Simulation summary

Crystal & Symmetry & Case & Theory & Result \\
\hline
Sc2HfAu3 & P21/m & start: r²SCAN & G0W0@r2SCAN & Z(EF) from r2SCAN-based G0W0 0.69; Fermi-level band narrowing in r2SCAN-based single-shot GW -8 %; G0W0 occupied bandwidth (r2SCAN starting point) 8.92 eV \\
MgGa2Se4 (magnesium gallium selenide) & R-3m & - & r2SCAN+rVV10 & shear modulus μ 21 GPa; modulus of elasticity 52 GPa \\
C2NbTa & P6_3/mmc & spin-orbit: if heavy & the bands' velocities (r2SCAN, with PBEsol's spin-orbit correction) & Drude plasma energy at the r2SCAN level, with any correction for the spin-orbit interaction 2.72 eV \\
As6Bi3Ge2NaO24 & P-3 & - & HSE & magnetic moment 0.00 μB per atom \\
Li3Lu3Pb2Te8 & P2/m & - & r2SCAN+rVV10 with the gap of HSE06, with independent particles & film k at 248 nm 2.16; index of refraction of the film at 248 nm 2.41 \\
Mo5ReS6Se2Tb & P1 & - & r²SCAN & V/N 19.5 Å³/atom \\
Al4SiTe4 & I-4 & - & HSEsol & magnetic moment 0.00 μB per atom \\
MnO6PdPt2 & Cmmm & - & r2SCAN+U & E_f -1.05 eV per atom \\